Computed values

Task: estimate the HSE06 ΔSCF on r2SCAN+rVV10 geometries result for a Si atom (bonded to H and 3 C) of intact adsorbed SiHMe3 on clean anatase TiO2(101) (coverage 0.86 per nm²) (remark: not checked against measurements).
Answer: core-level Si 2p3/2 binding-energy shift (relative to Si bonded to H and 3 C in gaseous SiHMe3) -0.06 eV

Task: estimate the HSE06 ΔSCF on r2SCAN+rVV10 geometries result for a Si atom (in F2Si; bonded to 2 F, and to 2 O of the surface) of the adsorbed product of the step O-H* + O-SiF3* → (O)2SiF2* + HF (earlier: SiF4 binds at O-H and loses F as HF) on amorphous SiO2 with a surface OH density of 4.1 nm⁻² (coverage 0.69 per nm²) (remark: not checked against measurements; one small patch, and a learned potential made the glass; the surface is metastable, as it has a lower form; the product may have lower forms).
Answer: Si 2p3/2 BE shift from Si with 4 bonded F neighbors in SiF4 vapor -1.82 eV

Task: estimate the PBEsol ΔSCF on r2SCAN+rVV10 geometries result for a Si atom (bonded to 4 Br, and to O of the surface) of intact adsorbed SiBr4 on (2×2)-O_hcp/Ru(0001) at θ_O = 0.25 (coverage 0.99 per nm²) (remark: not checked against measurements; at best metastable, as a reacted form is lower).
Answer: E_B(Si 2p3/2) + Φ(adsorbate-free surface) − E_B(Si 2p3/2 of Si bonded to 4 Br in gas-phase SiBr4) -2.16 eV

Task: estimate the HSE06 ΔSCF on r2SCAN+rVV10 geometries result for a Si atom (in Cl4H3N2Si2; bonded to N, Cl and Si, and to N of the surface) of the adsorbed product of the step N-Si(SiCl3)Cl2* + N2H4 → N-Si(SiCl3)Cl(NHNH2)* + HCl (earlier: Si2Cl6 binds at N-H and loses Cl as HCl; SiCl3 = trichlorosilyl) on β-Si3N4(0001) surface with 6.0 NH2 and 6.0 NH groups per nm² (coverage 0.67 per nm²) (remark: not checked against measurements; the product may have lower forms).
Answer: Si 2p3/2 binding energy minus that of Si bonded to 3 Cl and Si in gaseous Si2Cl6 -3.21 eV